First-principles data

compound  space group  case  method  electron density-of-states effective mass (HSE06) [m_0]
Al<sub>6</sub>Ge<sub>5</sub>  R-3c, #167  -  HSE06 with spin-orbit coupling where it matters, at 300 K  1.35
CdCaO<sub>2</sub>  P4/mmm, #123  carriers: electrons  HSE06 with spin-orbit coupling where it matters, at 300 K  0.23
Ag2BeGeSe4  I-4  -  HSE06 with spin-orbit coupling where it matters, at 300 K  0.16
barium indium niobate (Ba<sub>2</sub>InNbO<sub>6</sub>)  Fm-3m, #225  carriers: electrons  HSE06 with spin-orbit coupling where it matters, at 300 K  6.22
Ru<sub>2</sub>Ge<sub>3</sub>  P-4c2, #116  -  HSE06 with spin-orbit coupling where it matters, at 300 K  4.41
GaSrGeH  P3m1, #156  -  HSE06 with spin-orbit coupling where it matters, at 300 K  1.10